Calculated properties

Task: estimate the r2SCAN+rVV10 result for a top Al atom (originally bonded to 2 O and 2 F) carrying 2 CH3 (the surface has 2 F fewer) on a-Al₂O₃ with 7.2 F/nm² (1.11 nm² cell) (remark: a state may be metastable; one patch of a glass that a learned potential made; the surface is metastable, as it has a lower form).
Answer: net Bader charge on the Al atom 2.46 e, total ligand charge by Bader partitioning -1.55 e, Δz(Al), outward positive 0.61 Å, shortest bond distance from the Al atom to the surface 1.86 Å and N_b(Al–surface), remaining 2